Simulation summary

With MACE-MPA-0 (machine-learned potential), we obtain for Co2NiGa (space group P4/mmm) a volume per atom of 11.6 Å^3/atom.
With MACE-MPA-0 (machine-learned potential), we obtain for Cu2YMnSe4 (space group I-42m) a formation enthalpy of -0.68 eV per atom.
With PBEsol, we obtain for Ti$_3$Ni$_3$GeSi$_2$ (space group No. 44) an optical absorption threshold at 10 per micron of 1.431 eV, a reflectance (589 nm) of 58.02 %, a refractive index n (λ = 589 nm) of 5.340, an optical constant k at λ = 589 nm of 3.268, a refractive index n (λ = 193 nm) of 1.544 and an optical constant k at λ = 193 nm of 2.492.
Calculations on BaAl2HfO6 (space group R32) with WC yield a CBM effective mass of 0.55 m_e.
Calculations on Y$_2$CoMnCSi$_2$ (space group No. 8) with r²SCAN yield a formation enthalpy of -0.69 eV per atom.
Measurements on MgSiO3 (enstatite, Pbca) at ambient pressure find a band gap of 8.8 eV (300 K, normal-incidence specular reflectance). With PBEsol, we obtain for MgSiO3 post-perovskite (space group Cmcm) (at 4.5 GPa) a theoretical electronic band gap of 5.11 eV.
In experiments on unstrained ZnTe (cubic, F-43m), the electron mass is 0.122 m_e. With TASK, we obtain for wurtzite ZnTe ((11$\bar{2}$0) in-plane biaxial strain of -1.5%) a CBM effective mass of 0.22 m_e.
Calculations on UAuP$_2$ (space group No. 139) with OFR2 (remark: doubtful: it includes the strain energy of another functional's geometry) yield a formation enthalpy of -0.52 eV per atom.
Calculations on ScI$_3$ (space group No. 63) with LDA (remark: doubtful: it relaxed to a cell whose proportions differ from the given one's by over 8%) yield a relative energy E$_{rel}$ (reference: P63/m structure) of -12.68 meV atom⁻¹.
Calculations on BiSF (space group No. 186) (with the lattice vectors of BiSeF) with r²SCAN+D3(BJ) yield an incompressibility of 21 GPa.
Experiment gives CaZnOS (hexagonal, P63mc) a density of 3.66 g/cm³ (calculated from lattice parameters). Calculations on CaZnOS (space group Cmc21) with r²SCAN yield a density ρ of 3.675 g/cm^3, a ⟨d$_{NN}$⟩ of 2.111 angstrom, a length of lattice vector a of 3.758 angstrom, a lattice constant b of 6.503 angstrom, a unit cell dimension c of 11.36 angstrom and an average distance from the Zn site to its first coordination shell of 1.903 angstrom.
With r²SCAN, we obtain for Mo$_4$CoNi$_3$Si$_4$ (space group No. 6) (with the lattice vectors of Ti$_4$CoNi$_3$Si$_4$) a theoretical electronic band gap of 0.00 eV.